First-principles data

r2SCANh predicts that BiSbTe$_2$ [No. 156] ((0001)-plane biaxial strain: -2.4%) (remark: doubtful: the gap is so narrow that the bands may be crossed or inverted) has a calculated band gap of 0.05 eV.